{"formula": "monoclinic NiCu47Ge6", "sg": "Pm", "xc": "PBEsol", "magnetic moment [μ_B/atom]": 0.0}